We ran DFT (r2SCAN) on a freestanding 0.72 nm (110) film of scandium trialuminide in Pm-3m, #221 (thickness 5 atomic layers, two Al-terminated surfaces, plus an ordered top-side H adlayer, areal density 4.2 at./nm²) and found that its relaxed interlayer spacing (layers 1 and 2 from the top) is 1.389 Å, its relaxed interlayer spacing (layers 2 and 3 from the top) is 1.495 Å and its relaxed interlayer spacing (layers 3 and 4 from the top) is 1.515 Å.
We ran DFT (r2SCAN) on a free-standing 0.73 nm thick (111) film of Mo in Im-3m (8 atomic layers, with 5.8 N atoms/nm² adsorbed in an ordered layer on the top face) and found that its relaxed interlayer spacing (layers 1 and 2 from the top) is 0.889 Å, its relaxed interlayer spacing (layers 2 and 3 from the top) is 0.732 Å and its relaxed interlayer spacing (layers 3 and 4 from the top) is 0.970 Å.